DFT results

1. CaCu₃Sn₄O₁₂ [Im-3, no. 204], neutral Sn vacancy defect (Vac_Sn), calculated in a cell of 40 atoms: r2SCAN+D3(BJ)-ATM total spin moment m_s of the cell 2 μB, maximum local spin moment 0.243 μB
2. HfPd5Cu2 [I4/mmm], (100) surface, 4.0 Å film: DFT (PBEsol) E_surf 1.95 J/m2